DFT results

compound & symmetry & case & method & N(E) within ~0.4 eV of E$_F$ [states/eV per atom] & energy difference ΔE with respect to the unstrained lattice [meV atom⁻¹] & mean in-plane stress (negative in compression) [GPa] \\
\hline
TaW3S4Se4 & Imm2 & -2.4% biaxial strain in the (010) plane, other dimensions held & rVV10 & 0.346 & 17.86 & -6.009 \\